Simulation summary

Task: estimate the r2SCAN on HSE06 geometries result for the (C_i–C_Si) defect complex in Si (charge 0, spin 1, about D2d symmetry, nucleus: Si with 4 Si at 2.35 Å, 3.43 Å from the atom with the most spin, mean of 8 alike) (remark: the isotropic part lacks core polarization).
Answer: isotropic ²⁹Si hyperfine parameter A_iso -18.4 MHz and ²⁹Si anisotropic hyperfine parameter b (with A∥ = a + 2b) -2.26 MHz

Task: estimate the PBEsol on HSE06 geometries result for the (V_Si–V_Ge) defect complex in zinc-blende SiGe [F-43m] (an ordered alloy, charge +1, spin 1/2, about Cs symmetry, nucleus: Si with 4 Ge at 2.40 to 2.41 Å, 3.92 Å from the atom with the most spin) (remark: the isotropic part lacks core polarization).
Answer: isotropic ²⁹Si hyperfine parameter A_iso -20.2 MHz and ²⁹Si anisotropic hyperfine parameter b (with A∥ = a + 2b) -3.74 MHz

Task: estimate the PBEsol on HSE06 geometries result for the (O_i–O_i) defect complex in alpha-quartz SiO2 [P3221] (charge -1, spin 1/2, about C1 symmetry, nucleus: Si with 5 O at 1.63 to 1.97 Å, 2.72 Å from the atom with the most spin) (remark: the isotropic part lacks core polarization).
Answer: isotropic ²⁹Si hyperfine parameter A_iso 6.34 MHz and ²⁹Si anisotropic hyperfine parameter b (with A∥ = a + 2b) -0.82 MHz

Task: estimate the DD-PBE0 on HSE06 geometries result for the (V_Si–V_C) defect complex in 4H-SiC [P63mc] (4H polytype, charge -1, spin 1/2, on the quasi-cubic site of C and the quasi-cubic site of Si, about Cs symmetry, nucleus: Si with 4 C at 1.81 to 1.91 Å, 3.67 Å from the atom with the most spin, mean of 2 alike) (remark: the isotropic part lacks core polarization).
Answer: isotropic ²⁹Si hyperfine parameter A_iso 5.66 MHz and ²⁹Si anisotropic hyperfine parameter b (with A∥ = a + 2b) -0.18 MHz

Q: What does PBEsol on HSE06 geometries give for the (C_Si–B_Si) defect complex in β-Si3N4 (charge 0, spin 1/2, about C1 symmetry, nucleus: Si with 4 N at 1.72 to 1.73 Å, 1.72 Å from the atom with the most spin, the lower in isotropic coupling's size of 2 such) (remark: the isotropic part lacks core polarization)?
A: The isotropic ²⁹Si hyperfine parameter A_iso is 23.6 MHz and the ²⁹Si anisotropic hyperfine parameter b (with A∥ = a + 2b) is 0.75 MHz.

Q: What does r2SCAN on HSE06 geometries give for the point defect V_N in orthorhombic Si2N2O [Cmc21] (charge -2, spin 1/2, about C1 symmetry, nucleus: Si with 1 O at 1.63 Å and 3 N at 1.72 to 1.74 Å, 5.13 Å from the atom with the most spin) (remark: the isotropic part lacks core polarization)?
A: The isotropic ²⁹Si hyperfine parameter A_iso is -43.8 MHz and the ²⁹Si anisotropic hyperfine parameter b (with A∥ = a + 2b) is -1.76 MHz.